{"formula": "AgO₅PSn", "sg": "C2/c, No. 15", "xc": "r2SCAN meta-GGA", "mass density [g/cm3]": 5.64}